crystal  space group  theory  result
NbMn2Ga5  I4/mmm, #139  r2SCAN  modulus of the manganese nuclear quadrupole coupling e²Qq/h 41.9 MHz; highest NQR transition frequency for Mn 12.6 MHz
C38H22Br2N2O6Zn  P-1, #2  r²SCAN+rVV10  modulus of the zinc nuclear quadrupole coupling e²Qq/h 13.5 MHz; highest NQR transition frequency for Zn 3.87 MHz; electric field gradient (EFG) Vzz at bromine nuclei 72.6 ×10²¹ V/m²; ηQ(Br) 0.09; modulus of the bromine nuclear quadrupole coupling e²Qq/h 542 MHz; highest NQR transition frequency for Br 271 MHz
NaLaNb4O12  I4/mmm, #139  r2SCAN  modulus of the lanthanum nuclear quadrupole coupling e²Qq/h 7.82 MHz; highest NQR transition frequency for La 1.68 MHz; electric field gradient (EFG) Vzz at niobium nuclei 2.63 ×10²¹ V/m²; ηQ(Nb) 0.14; modulus of the niobium nuclear quadrupole coupling e²Qq/h 20.4 MHz; highest NQR transition frequency for Nb 3.39 MHz
BaPdAu  P-6m2  r2SCAN  modulus of the palladium nuclear quadrupole coupling e²Qq/h 127 MHz; highest NQR transition frequency for Pd 38.1 MHz
MgCoGeO4  Imma  r²SCAN+U  modulus of the cobalt nuclear quadrupole coupling e²Qq/h 122 MHz; highest NQR transition frequency for Co 25.7 MHz; electric field gradient (EFG) Vzz at germanium nuclei -8.27 ×10²¹ V/m²; ηQ(Ge) 0.39; modulus of the germanium nuclear quadrupole coupling e²Qq/h 39.2 MHz; highest NQR transition frequency for Ge 6.45 MHz
InSb3F18  P-3c1, #165  r²SCAN+rVV10  modulus of the antimony nuclear quadrupole coupling e²Qq/h 134 MHz; highest NQR transition frequency for Sb 36.8 MHz
ErCu2Ge2  I4/mmm, #139  r2SCAN  modulus of the germanium nuclear quadrupole coupling e²Qq/h 25.1 MHz; highest NQR transition frequency for Ge 4.18 MHz
Ba2GaBiSb  Pmmn, #59  r²SCAN+rVV10  modulus of the gallium nuclear quadrupole coupling e²Qq/h 32.8 MHz; highest NQR transition frequency for Ga 18.7 MHz; electric field gradient (EFG) Vzz at bismuth nuclei 69.5 ×10²¹ V/m²; ηQ(Bi) 0.17; modulus of the bismuth nuclear quadrupole coupling e²Qq/h 709 MHz; highest NQR transition frequency for Bi 118 MHz
MgNiSi  Pnma, #62  r2SCAN  modulus of the nickel nuclear quadrupole coupling e²Qq/h 11.4 MHz; highest NQR transition frequency for Ni 6.25 MHz; electric field gradient (EFG) Vzz at silicon nuclei 2.75 ×10²¹ V/m²; ηQ(Si) 0.20
CuGaRhO4  P4122, #91  r²SCAN+U  modulus of the gallium nuclear quadrupole coupling e²Qq/h 8.51 MHz; highest NQR transition frequency for Ga 4.90 MHz; electric field gradient (EFG) Vzz at rhodium nuclei -2.17 ×10²¹ V/m²; ηQ(Rh) 0.47
LaPd4Te2  P42/mnm, #136  r2SCAN  modulus of the palladium nuclear quadrupole coupling e²Qq/h 36.9 MHz; highest NQR transition frequency for Pd 10.1 MHz; electric field gradient (EFG) Vzz at tellurium nuclei -29.0 ×10²¹ V/m²; ηQ(Te) 0.23
SrHfZn4  P6/mmm, #191  r2SCAN  modulus of the hafnium nuclear quadrupole coupling e²Qq/h 151 MHz; highest NQR transition frequency for Hf 32.4 MHz; electric field gradient (EFG) Vzz at zinc nuclei 6.10 ×10²¹ V/m²; ηQ(Zn) 0.00; modulus of the zinc nuclear quadrupole coupling e²Qq/h 18.0 MHz; highest NQR transition frequency for Zn 5.40 MHz
ZrPdIn  P-62m, #189  r2SCAN  modulus of the indium nuclear quadrupole coupling e²Qq/h 104 MHz; highest NQR transition frequency for In 16.4 MHz
ZrAuZn4  P6/mmm, #191  r2SCAN  modulus of the zinc nuclear quadrupole coupling e²Qq/h 15.3 MHz; highest NQR transition frequency for Zn 4.59 MHz
NbNiSe3  P21/m, #11  r²SCAN+rVV10  modulus of the niobium nuclear quadrupole coupling e²Qq/h 47.0 MHz; highest NQR transition frequency for Nb 7.75 MHz
Ca2MnNpO6  R-3, #148  r²SCAN+U  modulus of the manganese nuclear quadrupole coupling e²Qq/h 1.65 MHz; highest NQR transition frequency for Mn 0.494 MHz; electric field gradient (EFG) Vzz at oxygen nuclei 3.08 ×10²¹ V/m²; ηQ(O) 0.50; modulus of the oxygen nuclear quadrupole coupling e²Qq/h 1.91 MHz; highest NQR transition frequency for O 0.547 MHz
Sr2Au4Ga3Ge  P-4m2, #115  r2SCAN  modulus of the germanium nuclear quadrupole coupling e²Qq/h 31.3 MHz; highest NQR transition frequency for Ge 5.22 MHz
CaNi4Sn2  I4/mcm, #140  r2SCAN  modulus of the nickel nuclear quadrupole coupling e²Qq/h 8.62 MHz; highest NQR transition frequency for Ni 4.34 MHz; electric field gradient (EFG) Vzz at tin nuclei 12.0 ×10²¹ V/m²; ηQ(Sn) 0.56
RbTaOBr4  C2, #5  r²SCAN+rVV10  modulus of the tantalum nuclear quadrupole coupling e²Qq/h 4231 MHz; highest NQR transition frequency for Ta 906 MHz; electric field gradient (EFG) Vzz at oxygen nuclei -0.95 ×10²¹ V/m²; ηQ(O) 0.66; modulus of the oxygen nuclear quadrupole coupling e²Qq/h 0.587 MHz; highest NQR transition frequency for O 0.164 MHz
Ti4CoNiAs2  Pm, #6  r2SCAN  modulus of the nickel nuclear quadrupole coupling e²Qq/h 10.0 MHz; highest NQR transition frequency for Ni 5.27 MHz
Zr4Fe7Ge6  Im-3m, #229  r2SCAN  modulus of the germanium nuclear quadrupole coupling e²Qq/h 32.8 MHz; highest NQR transition frequency for Ge 5.46 MHz
Sc2CoNi  P4/mmm, #123  r2SCAN  modulus of the cobalt nuclear quadrupole coupling e²Qq/h 16.2 MHz; highest NQR transition frequency for Co 3.48 MHz; electric field gradient (EFG) Vzz at nickel nuclei -0.01 ×10²¹ V/m²
Ca2Ir2ZnAl  Ibam, #72  r2SCAN  modulus of the zinc nuclear quadrupole coupling e²Qq/h 3.01 MHz; highest NQR transition frequency for Zn 0.880 MHz; electric field gradient (EFG) Vzz at aluminum nuclei 0.75 ×10²¹ V/m²; ηQ(Al) 0.97; modulus of the aluminum nuclear quadrupole coupling e²Qq/h 2.64 MHz; highest NQR transition frequency for Al 0.703 MHz
La2Y3Ru2  C2/m, #12  r2SCAN  modulus of the ruthenium nuclear quadrupole coupling e²Qq/h 91.2 MHz; highest NQR transition frequency for Ru 27.0 MHz
Sc5Bi2Sb2  Cmce, #64  r2SCAN  modulus of the antimony nuclear quadrupole coupling e²Qq/h 62.2 MHz; highest NQR transition frequency for Sb 18.6 MHz
Ca2LaAu  Pnma, #62  r2SCAN  modulus of the lanthanum nuclear quadrupole coupling e²Qq/h 28.2 MHz; highest NQR transition frequency for La 5.87 MHz
Sr2NiH4  Pmmn, #59  r2SCAN  modulus of the nickel nuclear quadrupole coupling e²Qq/h 3.61 MHz; highest NQR transition frequency for Ni 2.07 MHz
RbMgBO3  P213, #198  r2SCAN  modulus of the magnesium nuclear quadrupole coupling e²Qq/h 0.043 MHz; highest NQR transition frequency for Mg 0.013 MHz; electric field gradient (EFG) Vzz at boron nuclei 2.56 ×10²¹ V/m²; ηQ(B) 0.00; modulus of the boron nuclear quadrupole coupling e²Qq/h 2.51 MHz; highest NQR transition frequency for B 1.26 MHz
Sr2Mg6Al  C2/m, #12  r2SCAN  modulus of the aluminum nuclear quadrupole coupling e²Qq/h 5.55 MHz; highest NQR transition frequency for Al 1.65 MHz
In2GaSnSe6  C2/c, #15  r²SCAN+rVV10  modulus of the gallium nuclear quadrupole coupling e²Qq/h 16.6 MHz; highest NQR transition frequency for Ga 9.53 MHz; electric field gradient (EFG) Vzz at tin nuclei -3.84 ×10²¹ V/m²; ηQ(Sn) 0.44
BaNiRhP2  I-4m2  r2SCAN  modulus of the nickel nuclear quadrupole coupling e²Qq/h 7.55 MHz; highest NQR transition frequency for Ni 3.77 MHz; electric field gradient (EFG) Vzz at rhodium nuclei 2.14 ×10²¹ V/m²; ηQ(Rh) 0.00; electric field gradient (EFG) Vzz at phosphorus nuclei -0.38 ×10²¹ V/m²; ηQ(P) 0.40
Cs3RbK2I6  C2/m, #12  r²SCAN+rVV10  modulus of the potassium nuclear quadrupole coupling e²Qq/h 0.467 MHz; highest NQR transition frequency for K 0.234 MHz